{"formula": "Mo₃Sb₇", "sg": "Im-3m, #229", "xc": "PBEsol", "magnetic moment [μ_B/atom]": 0.00}